1. amorphous InGaZnO$_{4}$, O atom (bonded to 2 In and 1 Ga; 2.93 Å from the defect) at an O vacancy (charge 0; the missing O was bonded to 3 In and 1 Zn; nearest metals In at 1.3 Å, In at 2.1 Å, Zn at 2.2 Å, In at 2.9 Å and Ga at 3.0 Å): HSE06 on r2SCAN geometries (remark: such values missed their lab check; a learned potential made the glass) ¹⁷O C_Q 5.41 MHz